formula	space group	case	theory	result
Ti2CoN2	No. 139	on the lattice of Hf2CoN2	GGA-PBEsol	density of states within about 0.2 eV of the Fermi energy 0.462 states/eV per atom; spin polarisation near the Fermi level 16.64 %
Ni3Cu2Ga	No. 65	+3% uniaxial strain along [001]	MS2	density of states within about 0.2 eV of the Fermi energy 0.582 states/eV per atom